First-principles data

TaVCdBr₆ in Cm was studied in r2SCAN+D3(BJ) (remark: doubtful: the cell and its end members may not have kept one structure), where its energy of mixing from V2CdBr6 and Ta2CdBr6 in the C2/m structure equals 101.3 meV/atom.